Relaxed structures from a DFT study of (CH3)2NNH2 adsorbed on Mo(110) precovered with 1.1 PhMe per nm²

They can include metastable forms and reference structures, such as a clean host or a free molecule. Learned potentials proposed many of the starting structures, and made any amorphous part.

A slab (C16H24Mo100N2), relaxed in rev-vdW-DF2 with the first 50 atoms held:
142
Lattice="13.6343 0 0 -4.5448 12.8545 0 0 0 25" pbc="T T F"
Mo 0 0 6
Mo 2.727 0 6
Mo 5.454 0 6
Mo 8.181 0 6
Mo 10.907 0 6
Mo -0.909 2.571 6
Mo 1.818 2.571 6
Mo 4.545 2.571 6
Mo 7.272 2.571 6
Mo 9.998 2.571 6
Mo -1.818 5.142 6
Mo 0.909 5.142 6
Mo 3.636 5.142 6
Mo 6.363 5.142 6
Mo 9.089 5.142 6
Mo -2.727 7.713 6
Mo 0 7.713 6
Mo 2.727 7.713 6
Mo 5.454 7.713 6
Mo 8.181 7.713 6
Mo -3.636 10.284 6
Mo -0.909 10.284 6
Mo 1.818 10.284 6
Mo 4.545 10.284 6
Mo 7.272 10.284 6
Mo 0.909 1.286 8.226
Mo 3.636 1.286 8.226
Mo 6.363 1.286 8.226
Mo 9.089 1.286 8.226
Mo 11.816 1.286 8.226
Mo 0 3.856 8.226
Mo 2.727 3.856 8.226
Mo 5.454 3.856 8.226
Mo 8.181 3.856 8.226
Mo 10.907 3.856 8.226
Mo -0.909 6.427 8.226
Mo 1.818 6.427 8.226
Mo 4.545 6.427 8.226
Mo 7.272 6.427 8.226
Mo 9.999 6.427 8.226
Mo -1.818 8.998 8.226
Mo 0.909 8.998 8.226
Mo 3.636 8.998 8.226
Mo 6.363 8.998 8.226
Mo 9.089 8.998 8.226
Mo -2.727 11.569 8.226
Mo 0 11.569 8.226
Mo 2.727 11.569 8.226
Mo 5.454 11.569 8.226
Mo 8.181 11.569 8.226
Mo 5.443 0.008 10.438
Mo 1.815 2.571 10.44
Mo 7.278 2.57 10.439
Mo 9.992 2.576 10.446
Mo -1.81 5.138 10.446
Mo 3.63 5.138 10.44
Mo 9.097 5.14 10.441
Mo 5.444 7.717 10.441
Mo 10.899 7.711 10.444
Mo -0.893 10.27 10.447
Mo 7.281 10.301 10.449
Mo 2.711 0.011 10.455
Mo 10.895 0.005 10.475
Mo -0.901 2.558 10.467
Mo 4.535 2.59 10.469
Mo 0.925 5.142 10.464
Mo 6.351 5.144 10.475
Mo -0.023 7.726 10.45
Mo 2.723 7.706 10.467
Mo 8.166 7.717 10.466
Mo -3.618 10.271 10.466
Mo 1.839 10.274 10.461
Mo 4.562 10.282 10.462
Mo 3.625 12.853 10.454
Mo 9.084 12.852 10.452
Mo -0.94 6.408 12.545
Mo 0.006 11.616 12.536
Mo 6.374 1.291 12.593
Mo 9.07 1.298 12.615
Mo 11.758 1.282 12.569
Mo 5.514 3.848 12.565
Mo 10.882 3.846 12.59
Mo -0.024 3.861 12.643
Mo 8.19 3.854 12.609
Mo 7.338 6.404 12.606
Mo 9.977 6.423 12.594
Mo 1.784 6.473 12.551
Mo 9.124 8.98 12.586
Mo -2.699 11.528 12.554
Mo 2.715 11.607 12.589
Mo 5.424 11.578 12.596
Mo 8.182 11.563 12.568
Mo 0.897 1.271 12.733
Mo 3.643 1.279 12.653
Mo 2.734 3.871 12.7
Mo 4.544 6.459 12.668
Mo -1.846 9.021 12.715
Mo 0.897 8.979 12.661
Mo 3.599 9.028 12.747
Mo 6.369 8.998 12.699
C 6.207 7.313 14.587
C 2.401 1.285 14.764
C 3.238 2.484 14.776
C 0.368 2.683 14.762
C 1.2 3.882 14.764
C 5.164 9.532 14.807
C 0.963 1.372 14.944
C 2.629 3.781 14.918
C 4.925 6.653 14.854
H 7.096 6.692 14.854
C 3.753 7.472 14.889
C 6.376 8.745 14.875
C 3.84 8.922 14.927
N 0.282 9.225 14.861
H -0.646 6.841 15.006
N -1.147 8.893 15.013
H 0.381 10.245 14.99
H 2.865 0.362 15.127
H 4.266 2.381 15.136
H -0.66 2.786 15.125
H 0.739 4.812 15.111
H 5.236 10.576 15.145
H 2.817 7.018 15.24
H 4.927 5.671 15.331
H 3.168 4.577 15.432
H 8.464 8.702 15.43
H 3.069 9.489 15.454
H -1.698 10.874 15.469
H 12.807 0.373 15.631
H -2.28 7.236 15.633
C -1.23 7.553 15.621
H 0.825 8.758 15.609
H 7.679 10.291 15.643
H -3.928 12.192 15.591
C 7.527 9.204 15.735
C 0.26 0.358 15.812
C -1.8 9.872 15.911
H -2.867 9.623 15.97
H -0.82 7.565 16.652
H 7.342 8.965 16.801
H 0.437 0.567 16.885
H -1.343 9.84 16.919

A slab (C16H24Mo100N2), relaxed in rev-vdW-DF2 with the first 50 atoms held:
142
Lattice="13.6343 0 0 -4.5448 12.8545 0 0 0 25" pbc="T T F"
Mo 0 0 6
Mo 2.727 0 6
Mo 5.454 0 6
Mo 8.181 0 6
Mo 10.907 0 6
Mo -0.909 2.571 6
Mo 1.818 2.571 6
Mo 4.545 2.571 6
Mo 7.272 2.571 6
Mo 9.998 2.571 6
Mo -1.818 5.142 6
Mo 0.909 5.142 6
Mo 3.636 5.142 6
Mo 6.363 5.142 6
Mo 9.089 5.142 6
Mo -2.727 7.713 6
Mo 0 7.713 6
Mo 2.727 7.713 6
Mo 5.454 7.713 6
Mo 8.181 7.713 6
Mo -3.636 10.284 6
Mo -0.909 10.284 6
Mo 1.818 10.284 6
Mo 4.545 10.284 6
Mo 7.272 10.284 6
Mo 0.909 1.286 8.226
Mo 3.636 1.286 8.226
Mo 6.363 1.286 8.226
Mo 9.089 1.286 8.226
Mo 11.816 1.286 8.226
Mo 0 3.856 8.226
Mo 2.727 3.856 8.226
Mo 5.454 3.856 8.226
Mo 8.181 3.856 8.226
Mo 10.907 3.856 8.226
Mo -0.909 6.427 8.226
Mo 1.818 6.427 8.226
Mo 4.545 6.427 8.226
Mo 7.272 6.427 8.226
Mo 9.999 6.427 8.226
Mo -1.818 8.998 8.226
Mo 0.909 8.998 8.226
Mo 3.636 8.998 8.226
Mo 6.363 8.998 8.226
Mo 9.089 8.998 8.226
Mo -2.727 11.569 8.226
Mo 0 11.569 8.226
Mo 2.727 11.569 8.226
Mo 5.454 11.569 8.226
Mo 8.181 11.569 8.226
Mo 0.908 5.146 10.442
Mo 6.361 5.13 10.448
Mo 2.732 7.713 10.449
Mo 8.188 7.706 10.441
Mo -3.624 10.288 10.448
Mo 0.913 12.848 10.438
Mo 6.363 12.847 10.446
Mo 8.172 0.014 10.452
Mo -0.889 2.566 10.46
Mo 1.802 2.582 10.46
Mo 4.556 2.563 10.463
Mo 7.288 2.577 10.452
Mo 10.001 2.564 10.453
Mo -1.819 5.143 10.47
Mo 3.638 5.145 10.451
Mo 9.076 5.142 10.458
Mo -2.73 7.726 10.46
Mo 0.01 7.711 10.463
Mo 5.467 7.708 10.458
Mo -0.911 10.266 10.453
Mo 1.801 10.286 10.452
Mo 4.521 10.297 10.453
Mo 7.285 10.272 10.46
Mo -4.542 12.846 10.453
Mo -1.819 12.851 10.474
Mo 11.783 1.258 12.548
Mo 3.589 1.327 12.608
Mo 9.1 1.263 12.598
Mo 8.195 3.846 12.582
Mo 10.923 3.813 12.573
Mo 2.748 3.879 12.559
Mo 5.458 3.872 12.572
Mo -0.86 6.398 12.586
Mo 1.827 6.433 12.599
Mo 4.539 6.433 12.588
Mo -1.802 8.985 12.584
Mo 0.935 8.98 12.592
Mo 3.655 8.967 12.587
Mo 6.326 9.028 12.602
Mo -2.746 11.575 12.578
Mo 5.486 11.552 12.585
Mo 8.174 11.573 12.593
Mo 0.951 1.268 12.697
Mo 6.365 1.272 12.681
Mo -0.016 3.867 12.707
Mo 7.287 6.429 12.683
Mo 10.043 6.398 12.742
Mo 9.09 8.984 12.69
Mo 2.757 11.544 12.746
Mo 0.015 11.564 12.678
C 4.8 0.496 14.614
C 7.521 8.22 14.593
C 7.257 0.268 14.811
C 9.966 8.001 14.821
C 1.269 11.099 14.829
H 3.918 1.128 14.869
C 6.096 1.116 14.862
N 0.43 1.829 14.863
C 8.514 5.971 14.891
C 9.841 6.553 14.928
C 7.346 6.793 14.873
H 6.636 8.846 14.859
C 8.813 8.873 14.866
C 2.62 11.661 14.922
C 0.089 11.92 14.855
H 13.134 1.402 14.995
N 0.276 3.293 15.002
H 2.385 3.485 15.044
H 8.209 0.703 15.149
H 8.415 4.931 15.226
H -2.712 8.426 15.159
H 1.166 10.062 15.175
H 6.158 2.101 15.33
H 6.416 6.433 15.318
H -0.821 11.545 15.329
H 11.843 3.187 15.428
H 10.646 5.992 15.405
H 8.062 10.831 15.415
H 1.046 1.47 15.613
C 1.507 3.812 15.63
H 1.463 4.908 15.63
H 3.618 9.862 15.609
H 9.819 10.625 15.639
H 4.652 11.307 15.591
C 8.846 10.114 15.723
C 3.629 10.949 15.796
C -0.877 3.602 15.88
H -0.972 4.694 15.933
H 1.601 3.431 16.668
H 8.674 9.861 16.788
H -0.716 3.185 16.892
H 3.409 11.12 16.868

A slab (C16H24Mo100N2), relaxed in rev-vdW-DF2 with the first 50 atoms held:
142
Lattice="13.6343 0 0 -4.5448 12.8545 0 0 0 25" pbc="T T F"
Mo 0 0 6
Mo 2.727 0 6
Mo 5.454 0 6
Mo 8.181 0 6
Mo 10.907 0 6
Mo -0.909 2.571 6
Mo 1.818 2.571 6
Mo 4.545 2.571 6
Mo 7.272 2.571 6
Mo 9.998 2.571 6
Mo -1.818 5.142 6
Mo 0.909 5.142 6
Mo 3.636 5.142 6
Mo 6.363 5.142 6
Mo 9.089 5.142 6
Mo -2.727 7.713 6
Mo 0 7.713 6
Mo 2.727 7.713 6
Mo 5.454 7.713 6
Mo 8.181 7.713 6
Mo -3.636 10.284 6
Mo -0.909 10.284 6
Mo 1.818 10.284 6
Mo 4.545 10.284 6
Mo 7.272 10.284 6
Mo 0.909 1.286 8.226
Mo 3.636 1.286 8.226
Mo 6.363 1.286 8.226
Mo 9.089 1.286 8.226
Mo 11.816 1.286 8.226
Mo 0 3.856 8.226
Mo 2.727 3.856 8.226
Mo 5.454 3.856 8.226
Mo 8.181 3.856 8.226
Mo 10.907 3.856 8.226
Mo -0.909 6.427 8.226
Mo 1.818 6.427 8.226
Mo 4.545 6.427 8.226
Mo 7.272 6.427 8.226
Mo 9.999 6.427 8.226
Mo -1.818 8.998 8.226
Mo 0.909 8.998 8.226
Mo 3.636 8.998 8.226
Mo 6.363 8.998 8.226
Mo 9.089 8.998 8.226
Mo -2.727 11.569 8.226
Mo 0 11.569 8.226
Mo 2.727 11.569 8.226
Mo 5.454 11.569 8.226
Mo 8.181 11.569 8.226
Mo 5.456 0 10.443
Mo -0.899 2.566 10.442
Mo 7.28 2.574 10.446
Mo 0.919 5.148 10.444
Mo 3.638 5.125 10.45
Mo 5.458 7.712 10.443
Mo 10.903 7.706 10.445
Mo 1.822 10.287 10.441
Mo 6.359 12.841 10.45
Mo 2.711 0.012 10.457
Mo 8.181 0.002 10.455
Mo 1.817 2.585 10.457
Mo 4.559 2.57 10.463
Mo 10.016 2.566 10.459
Mo -1.808 5.129 10.46
Mo 6.346 5.146 10.459
Mo 9.071 5.158 10.453
Mo -0.012 7.721 10.469
Mo 2.731 7.71 10.473
Mo 8.17 7.727 10.456
Mo -3.618 10.264 10.468
Mo -0.898 10.267 10.457
Mo 4.558 10.277 10.473
Mo 7.291 10.29 10.454
Mo 9.07 12.85 10.458
Mo 0.024 11.612 12.545
Mo 3.673 1.281 12.586
Mo 6.375 1.276 12.614
Mo 9.072 1.284 12.591
Mo 2.747 3.841 12.573
Mo 5.486 3.837 12.598
Mo 8.2 3.826 12.582
Mo 10.858 3.875 12.605
Mo -0.917 6.406 12.551
Mo 1.798 6.415 12.571
Mo 10.013 6.415 12.572
Mo 3.568 9.04 12.62
Mo 9.131 8.972 12.592
Mo -2.684 11.553 12.572
Mo 2.727 11.58 12.598
Mo 5.445 11.576 12.571
Mo 8.203 11.552 12.586
Mo 0.95 1.256 12.739
Mo 11.822 1.29 12.689
Mo 0.013 3.825 12.686
Mo 4.549 6.429 12.689
Mo 7.303 6.407 12.741
Mo -1.829 9.024 12.711
Mo 0.941 8.964 12.688
Mo 6.372 8.983 12.685
C 12.008 2.973 14.59
C 4.742 8.158 14.58
C 13.026 0.741 14.803
C 5.751 5.923 14.828
H 3.858 8.792 14.84
C 0.717 1.338 14.927
C 11.82 1.539 14.866
C 0.826 2.78 14.903
C -0.335 3.613 14.871
H 11.122 3.599 14.858
C 7.077 6.519 14.931
C 4.548 6.724 14.863
C 7.187 7.964 14.901
C 6.028 8.797 14.872
N 0.281 9.246 14.864
H -0.642 6.881 15.023
N -1.154 8.927 15.01
H 0.395 10.263 15.002
H 8.396 12.547 15.129
H 1.771 3.213 15.249
H 5.665 4.881 15.169
H 8.134 8.4 15.239
H 6.054 9.788 15.33
H 1.519 0.76 15.391
H 9.724 1.594 15.42
H -0.307 4.592 15.353
H 7.876 5.939 15.396
H 2.439 6.749 15.358
H -1.692 10.918 15.453
H 10.495 0.001 15.618
H -2.292 7.269 15.619
C -1.243 7.589 15.625
H 0.823 8.77 15.606
C 10.66 1.086 15.716
H 3.25 5.194 15.667
C 3.381 6.286 15.712
H -2.875 9.678 15.945
C -1.805 9.917 15.898
H -0.85 7.61 16.662
H 10.844 1.314 16.785
H 3.529 6.574 16.772
H -1.359 9.884 16.91

A slab (C16H24Mo100N2), relaxed in rev-vdW-DF2 with the first 50 atoms held:
142
Lattice="13.6343 0 0 -4.5448 12.8545 0 0 0 25" pbc="T T F"
Mo 0 0 6
Mo 2.727 0 6
Mo 5.454 0 6
Mo 8.181 0 6
Mo 10.907 0 6
Mo -0.909 2.571 6
Mo 1.818 2.571 6
Mo 4.545 2.571 6
Mo 7.272 2.571 6
Mo 9.998 2.571 6
Mo -1.818 5.142 6
Mo 0.909 5.142 6
Mo 3.636 5.142 6
Mo 6.363 5.142 6
Mo 9.089 5.142 6
Mo -2.727 7.713 6
Mo 0 7.713 6
Mo 2.727 7.713 6
Mo 5.454 7.713 6
Mo 8.181 7.713 6
Mo -3.636 10.284 6
Mo -0.909 10.284 6
Mo 1.818 10.284 6
Mo 4.545 10.284 6
Mo 7.272 10.284 6
Mo 0.909 1.286 8.226
Mo 3.636 1.286 8.226
Mo 6.363 1.286 8.226
Mo 9.089 1.286 8.226
Mo 11.816 1.286 8.226
Mo 0 3.856 8.226
Mo 2.727 3.856 8.226
Mo 5.454 3.856 8.226
Mo 8.181 3.856 8.226
Mo 10.907 3.856 8.226
Mo -0.909 6.427 8.226
Mo 1.818 6.427 8.226
Mo 4.545 6.427 8.226
Mo 7.272 6.427 8.226
Mo 9.999 6.427 8.226
Mo -1.818 8.998 8.226
Mo 0.909 8.998 8.226
Mo 3.636 8.998 8.226
Mo 6.363 8.998 8.226
Mo 9.089 8.998 8.226
Mo -2.727 11.569 8.226
Mo 0 11.569 8.226
Mo 2.727 11.569 8.226
Mo 5.454 11.569 8.226
Mo 8.181 11.569 8.226
Mo 4.537 2.578 10.44
Mo 9.992 2.571 10.447
Mo -1.819 5.145 10.445
Mo 6.366 5.154 10.45
Mo 10.905 7.713 10.441
Mo 1.822 10.29 10.447
Mo 7.271 10.291 10.443
Mo -1.831 12.85 10.44
Mo -0.002 0.016 10.454
Mo 5.445 0.014 10.456
Mo 1.818 2.556 10.451
Mo 7.257 2.575 10.457
Mo 12.711 2.572 10.466
Mo 0.926 5.129 10.461
Mo 3.655 5.147 10.456
Mo 9.089 5.14 10.454
Mo -0.012 7.723 10.458
Mo 2.711 7.732 10.465
Mo 5.435 7.708 10.452
Mo 8.164 7.722 10.471
Mo -3.634 10.283 10.474
Mo -0.898 10.272 10.469
Mo 4.554 10.27 10.459
Mo 3.656 12.839 10.454
Mo 6.377 12.851 10.458
Mo 0.012 11.61 12.544
Mo 0.891 1.298 12.582
Mo 6.41 1.268 12.611
Mo 9.073 1.321 12.586
Mo 11.787 1.306 12.592
Mo -0.035 3.865 12.581
Mo 8.198 3.861 12.588
Mo 10.895 3.864 12.614
Mo -0.932 6.406 12.561
Mo 1.779 6.447 12.575
Mo 4.516 6.441 12.576
Mo 7.278 6.412 12.578
Mo 9.99 6.417 12.585
Mo 9.154 8.949 12.615
Mo 3.595 9.026 12.601
Mo -2.702 11.581 12.566
Mo 2.696 11.589 12.586
Mo 3.624 1.318 12.675
Mo 2.691 3.881 12.75
Mo 5.44 3.852 12.681
Mo -1.844 9.021 12.705
Mo 0.927 8.959 12.696
Mo 6.36 9.005 12.69
Mo 5.42 11.591 12.739
Mo 8.164 11.573 12.682
C 5.247 2.152 14.629
C 7.917 9.755 14.574
C 2.782 2.346 14.834
C 4.199 4.385 14.804
H 8.798 9.115 14.829
C 5.478 9.979 14.824
C 3.954 1.515 14.857
H 6.136 1.533 14.89
C 5.39 3.581 14.868
C 2.854 3.807 14.925
C 6.628 9.103 14.864
N 0.259 9.225 14.861
C 8.1 11.182 14.866
C 5.606 11.427 14.928
C 6.933 12.006 14.898
H -0.669 6.846 15.033
N -1.176 8.903 15.01
H 0.379 10.237 15.022
H 4.284 5.432 15.132
H 11.579 0.187 15.241
H 1.84 1.899 15.179
H 4.522 9.555 15.161
H 3.912 0.53 15.326
H 6.298 3.978 15.326
H 9.025 11.538 15.325
H 7.367 7.133 15.395
H -1.743 10.889 15.44
H 4.798 11.995 15.395
H 0.827 4.15 15.616
H 1.849 5.604 15.587
H -2.318 7.247 15.618
C -1.268 7.564 15.624
H 0.81 8.724 15.578
H 5.616 7.365 15.655
C 6.598 7.86 15.717
C 1.849 4.52 15.8
C -1.82 9.893 15.902
H -2.882 9.628 15.996
H -0.878 7.585 16.662
H 6.791 8.106 16.78
H 2.087 4.374 16.873
H -1.344 9.885 16.901
